- La2NiP in Cmcm: r2SCAN, harmonic r2SCAN-calculated lowest optical vibrational frequency at Γ (minus sign for imaginary modes) 40 1/cm, highest Γ-point phonon frequency without LO-TO splitting (r2SCAN) 252 1/cm, lowest wavenumber of the cell-doubling phonons calculated with r2SCAN (negative if imaginary) 20 1/cm, phonon ω_min (r2SCAN, negative if imaginary, else 0) 0 1/cm, maximum phonon frequency (r2SCAN) 281 1/cm, mean vibrational frequency from the r²SCAN functional 134 1/cm
- Tb5Ru2Te2 in Cmce: r2SCAN, harmonic r2SCAN-calculated lowest optical vibrational frequency at Γ (minus sign for imaginary modes) 16 1/cm, highest Γ-point phonon frequency without LO-TO splitting (r2SCAN) 155 1/cm, lowest wavenumber of the cell-doubling phonons calculated with r2SCAN (negative if imaginary) -9 1/cm, phonon ω_min (r2SCAN, negative if imaginary, else 0) -9 1/cm, maximum phonon frequency (r2SCAN) 175 1/cm
- AcAgOS in P4/nmm, element: Ag: r2SCAN, harmonic r2SCAN-calculated lowest optical vibrational frequency at Γ (minus sign for imaginary modes) 37 1/cm, highest Γ-point phonon frequency without LO-TO splitting (r2SCAN) 449 1/cm, lowest wavenumber of the cell-doubling phonons calculated with r2SCAN (negative if imaginary) 28 1/cm, phonon ω_min (r2SCAN, negative if imaginary, else 0) 0 1/cm, maximum phonon frequency (r2SCAN) 523 1/cm, mean vibrational frequency from the r²SCAN functional 183 1/cm
- BiAl(BO3)2 in R-3: r2SCAN, harmonic r2SCAN-calculated lowest optical vibrational frequency at Γ (minus sign for imaginary modes) 120 1/cm, highest Γ-point phonon frequency without LO-TO splitting (r2SCAN) 1264 1/cm, lowest wavenumber of the cell-doubling phonons calculated with r2SCAN (negative if imaginary) 61 1/cm, phonon ω_min (r2SCAN, negative if imaginary, else 0) 0 1/cm, maximum phonon frequency (r2SCAN) 1387 1/cm, mean vibrational frequency from the r²SCAN functional 538 1/cm
- YInS3 in Pnma: r2SCAN, harmonic r2SCAN-calculated lowest optical vibrational frequency at Γ (minus sign for imaginary modes) -42 1/cm, highest Γ-point phonon frequency without LO-TO splitting (r2SCAN) 332 1/cm, lowest wavenumber of the cell-doubling phonons calculated with r2SCAN (negative if imaginary) -39 1/cm, phonon ω_min (r2SCAN, negative if imaginary, else 0) -42 1/cm, maximum phonon frequency (r2SCAN) 357 1/cm
- Na2InAlTe4 in I-4: r2SCAN, harmonic r2SCAN-calculated lowest optical vibrational frequency at Γ (minus sign for imaginary modes) 37 1/cm, highest Γ-point phonon frequency without LO-TO splitting (r2SCAN) 314 1/cm, lowest wavenumber of the cell-doubling phonons calculated with r2SCAN (negative if imaginary) 13 1/cm, phonon ω_min (r2SCAN, negative if imaginary, else 0) 0 1/cm, maximum phonon frequency (r2SCAN) 331 1/cm, mean vibrational frequency from the r²SCAN functional 127 1/cm
- antiperovskite Ti3InC in Pm-3m: r2SCAN, harmonic r2SCAN-calculated lowest optical vibrational frequency at Γ (minus sign for imaginary modes) 171 1/cm, highest Γ-point phonon frequency without LO-TO splitting (r2SCAN) 640 1/cm, lowest wavenumber of the cell-doubling phonons calculated with r2SCAN (negative if imaginary) 93 1/cm, phonon ω_min (r2SCAN, negative if imaginary, else 0) 0 1/cm, maximum phonon frequency (r2SCAN) 640 1/cm, mean vibrational frequency from the r²SCAN functional 280 1/cm
- ZnGa4As4S in R3m: r2SCAN, harmonic r2SCAN-calculated lowest optical vibrational frequency at Γ (minus sign for imaginary modes) 45 1/cm, highest Γ-point phonon frequency without LO-TO splitting (r2SCAN) 344 1/cm, lowest wavenumber of the cell-doubling phonons calculated with r2SCAN (negative if imaginary) 26 1/cm, phonon ω_min (r2SCAN, negative if imaginary, else 0) 0 1/cm, maximum phonon frequency (r2SCAN) 360 1/cm, mean vibrational frequency from the r²SCAN functional 186 1/cm
- barium aluminum silicate in P-3, at: L: r2SCAN, harmonic r2SCAN-calculated lowest optical vibrational frequency at Γ (minus sign for imaginary modes) 85 1/cm, highest Γ-point phonon frequency without LO-TO splitting (r2SCAN) 1177 1/cm, lowest wavenumber of the cell-doubling phonons calculated with r2SCAN (negative if imaginary) -19 1/cm, phonon ω_min (r2SCAN, negative if imaginary, else 0) -19 1/cm, maximum phonon frequency (r2SCAN) 1265 1/cm, r²SCAN minimum phonon frequency at L (imaginary frequencies reported as negative) -19 1/cm
- NaAlSe2 in I4/mcm, element: Na: r2SCAN, harmonic r2SCAN-calculated lowest optical vibrational frequency at Γ (minus sign for imaginary modes) 63 1/cm, highest Γ-point phonon frequency without LO-TO splitting (r2SCAN) 411 1/cm, lowest wavenumber of the cell-doubling phonons calculated with r2SCAN (negative if imaginary) 40 1/cm, phonon ω_min (r2SCAN, negative if imaginary, else 0) 0 1/cm, maximum phonon frequency (r2SCAN) 441 1/cm, mean vibrational frequency from the r²SCAN functional 171 1/cm
- Ba3GeO5 in I4/mcm: r2SCAN, harmonic r2SCAN-calculated lowest optical vibrational frequency at Γ (minus sign for imaginary modes) -37 1/cm, highest Γ-point phonon frequency without LO-TO splitting (r2SCAN) 754 1/cm, lowest wavenumber of the cell-doubling phonons calculated with r2SCAN (negative if imaginary) -81 1/cm, phonon ω_min (r2SCAN, negative if imaginary, else 0) -81 1/cm, maximum phonon frequency (r2SCAN) 774 1/cm
- Zr6CO2 in P-31m: r2SCAN, harmonic r2SCAN-calculated lowest optical vibrational frequency at Γ (minus sign for imaginary modes) 115 1/cm, highest Γ-point phonon frequency without LO-TO splitting (r2SCAN) 537 1/cm, lowest wavenumber of the cell-doubling phonons calculated with r2SCAN (negative if imaginary) 80 1/cm, phonon ω_min (r2SCAN, negative if imaginary, else 0) 0 1/cm, maximum phonon frequency (r2SCAN) 538 1/cm, mean vibrational frequency from the r²SCAN functional 246 1/cm